With MS-B86bl, we obtain for rhombohedral SrCaIrRh₃ (R3m, rhombohedral) (remark: doubtful: it includes the strain energy of another functional's geometry) a mixing enthalpy with respect to R3̄m Ca₂IrRh₃ and R3̄m Sr₂IrRh₃ of 10.57 meV per atom.